Crystal  Space group  Functional  Band gap by r2SCANh [eV]
EuSc22HfTe12Se24  Pmm2  r²SCANh  0.68